First-principles data

Formula	Symmetry	Case	Functional	Remark	A_iso(⁶⁹Ga) [MHz]	b(⁶⁹Ga) (axial hf term, A∥ = a + 2b) [MHz]
hexagonal gallium mononitride	-	pair made of boron on the gallium site and scandium on the gallium site, charge +1, spin 1/2, about Cs symmetry, nucleus: Ga with 4 N at 1.94 to 1.95 Å, 3.49 Å from the atom with the most spin	hybrid DFT (HSE06)	the isotropic part lacks core polarization	-9.01	0.47
β-Ga2O3	C2/m	Hf on Ga's site next to Li on Ga's site, charge +1, spin 1, on the Ga site with 4 O at a mean 1.84 Å and the Ga site with 6 O at a mean 2.00 Å, about C1 symmetry, nucleus: Ga with 4 O at 1.82 to 1.89 Å, 3.55 Å from the atom with the most spin	PBEsol on HSE06 geometries	the isotropic part lacks core polarization	-36.3	0.72